r2SCAN+rVV10 predicts that the reaction [C4H9S]* + ZrCp(NMe2)3 → NMe2* + [C4H9S]Zr(C5H5)(NMe2)2 (ZrCp(NMe2)3 = (cyclopentadienyl)tris(dimethylamido)zirconium) at a full inhibitor layer of butanethiol (bound by BuSH + OH* → C4H9S* + H2O; 3.3 per nm²) on amorphous HfO₂ with 6.7 OH/nm² (1.19 nm² cell) (remark: not checked against measurements; from a constrained structure, not a true saddle; one patch of a glass that a learned potential made) has a TS energy relative to separated reactants of 0.39 eV and a ΔE‡ (from the adsorbed state) of 1.20 eV.